With MEAM (force field), we obtain for Mn3Fe3Ni2 [P4mm] a polycrystalline shear modulus in the Voigt-Reuss-Hill approximation of 50.72 GPa, a modulus of elasticity (Hill average) of 137.5 GPa, a single-crystal elastic constant C11 of 195.9 GPa, a single-crystal elastic constant C12 of 156.5 GPa, a single-crystal elastic constant C13 of 123.2 GPa and a single-crystal elastic constant C33 of 224.0 GPa.
With HSE06@PBE, we obtain for kalsilite (AlKSiO4) [P63, No. 173] a theoretical Eg^dir of 6.451 eV.
With LDA, we obtain for PtSn2Hf2Te10 [P3m1, No. 156] a near-Fermi-level density of states (DOS, window half-width ≈ 0.4 eV) of 0.399 states/eV per atom.
With LDA, we obtain for ZrHfSr2O6 [I4/m, No. 87] (+0.8% biaxial strain in the (001) plane) an average volume per atom of 13 A^3/atom.